Computed values

PBEsol ΔSCF on r2SCAN+rVV10 geometries gives a Cl atom (in Cl3HMoO2; bonded to Mo) of the adsorbed product of the step O-MoCl4* + H2O2 → O-MoCl3(OOH)* + HCl (earlier: MoCl5 binds at O-H and loses Cl as HCl) on α-cristobalite SiO2(101) with 4.9 single silanols per nm² (coverage 0.61 per nm²) (remark: not checked against measurements; the product may have lower forms) a chemical shift ΔEb of the chlorine 2p3/2 binding energy relative to chlorine bonded to hydrogen in HCl vapour of -2.51 eV.